First-principles data

According to SevenNet-l3i5 (machine-learned potential), ordered Sc<sub>0.8</sub>In<sub>0.2</sub>N (space group C2/m) has a bulk modulus of 190 GPa. At the DFT-PBEsol level, ReNi<sub>4</sub> (space group I4/m) shows a bulk modulus of 275 GPa. At the DFT-r2SCAN level, LiSb (space group P4/mmm) shows a bulk modulus of 43 GPa. At the DFT-r2SCAN level, fcc Pt shows a bulk modulus of 275 GPa. When it is measured, the bulk modulus is 278 GPa (compressibility). At the DFT-PBE level, ScYN<sub>2</sub> (space group C2) shows a bulk modulus of 174 GPa. At the DFT-PBEsol level, CrFe2Al (space group Fm-3m) shows a bulk modulus of 236 GPa. According to GFN1-xTB (tight binding), Ga<sub>5</sub>AlAs<sub>5</sub>Bi (space group P3m1) has a bulk modulus of 51 GPa. At the DFT-r2SCAN level, fcc Ag shows a bulk modulus of 104 GPa. Measurements on it find a bulk modulus of 100.7 GPa (fcc).